At the DFT-PBEsol level, SnAg2Au2Sb [Pmm2, #25] shows a cell volume per atom of 22.1 Å^3/atom. At the DFT-PBE level, NiPd [Pm-3m] shows a crystal density of 10.29 g cm⁻³, an average distance from each atom to its closest neighbor of 2.586 angstrom, an a of 2.987 angstrom and an average distance from the Pd site to its 8 nearest neighbors of 2.586 angstrom.